Calculated properties

DFT-r2SCAN run on WNi4Pt3 intermetallic (C2/m) finished: magnetic moment = 0.00 μ_B/atom
DFT-r2SCAN run on La6RhSn2 intermetallic (P-62m) finished: magnetic moment = 0.00 μ_B/atom
r²SCAN+rVV10 run on Gd3SiSe2 (Immm) finished: magnetic moment = 0.00 μ_B/atom
DFT-r2SCAN run on Yb2IrGe2 (C2/m) finished: magnetic moment = 0.14 μ_B/atom
DFT-r2SCAN run on Ti5Mn4Ga intermetallic (P4/mmm) finished: magnetic moment = 0.23 μ_B/atom
r²SCAN+rVV10 run on C4H8Cl3MnN (Cmc21) finished: magnetic moment = 0.00 μ_B/atom
DFT-r2SCAN run on lanthanum rhodium silicide (La2RhSi2) (C2/m) finished: magnetic moment = 0.00 μ_B/atom
DFT-r2SCAN run on francium copper fluoride (Fr2Cu2F7) (C2/m) finished: magnetic moment = 0.09 μ_B/atom
r²SCAN+U run on Sr2FeWO6 (P-1) finished: magnetic moment = 0.00 μ_B/atom
DFT-r2SCAN run on MnNi14Ge (P4/mmm) finished: magnetic moment = 0.78 μ_B/atom
DFT-r2SCAN run on Sc3Co2In4 intermetallic (P-6) finished: magnetic moment = 0.07 μ_B/atom
r²SCAN+U run on SrCrSn(PO4)3 (R-3) finished: magnetic moment = 0.00 μ_B/atom